We ran a mean-field microkinetic model on optB88-vdW//rev-vdW-DF2 (worse than guessing on published processes) on molybdenum deposition on the (110) face of molybdenum via thermal ALD half-cycles of Mo(N(CH₃)₂)4 and SiH₄ (doses: 10 Pa for 2 s then 100 Pa for 10 s, with 5 s purges) (remark: this model missed its lab check; the model has no sink for the precursor's carbon, so any that stays limits growth; saturation is unsure, as dense layers rebuild the surface; no growth of Mo, with solid Si favoured; that may be false, as this functional puts deposition too far uphill) and found that its net Mo growth per cycle (100 °C) is 0.00 atoms/nm², its net Mo growth per cycle (200 °C) is 0.00 atoms/nm², its net Mo growth per cycle (300 °C) is 0.00 atoms/nm² and its net Mo growth per cycle (400 °C) is 0.00 atoms/nm². We ran a mean-field microkinetic model on RPBE//rev-vdW-DF2 (worse than guessing on published processes) on thermal ALD of MoSi₂ on Si-terminated tetragonal MoSi₂(112) using MoF₅ and then SiH₄ (doses: 10 Pa for 2 s then 100 Pa for 10 s, with 5 s purges) (remark: this model missed its lab check; growth from the precursor alone may be false; saturation is unsure, as dense layers rebuild the surface; no growth of MoSi2; that may be false, as this functional puts deposition too far uphill; not yet steady) and found that its net Mo growth per cycle (200 °C) is 0.00 atoms/nm² and its net Si growth per cycle (200 °C) is -0.026 atoms/nm². When thermal atomic layer deposition of Mo₃Si from MoBr₄ followed by SiH₂I₂ on the Si-terminated Mo₃Si(110) surface (doses: 10 Pa for 2 s then 100 Pa for 10 s, with 5 s purges) is calculated with a mean-field microkinetic model on RPBE//rev-vdW-DF2 (worse than guessing on published processes) (remark: this model missed its lab check; growth from the precursor alone may be false; some by-products' volatility is assumed; self-limited growth, off the film's composition; the amount may depend on the film's assumed reach), the net Mo growth per cycle (200 °C) is 6.4 atoms/nm², the net Si growth per cycle (200 °C) is 13 atoms/nm², the net Mo growth per cycle (300 °C) is 7.2 atoms/nm², the net Si growth per cycle (300 °C) is 14 atoms/nm², the net Mo growth per cycle (400 °C) is 6.1 atoms/nm² and the net Si growth per cycle (400 °C) is 12 atoms/nm².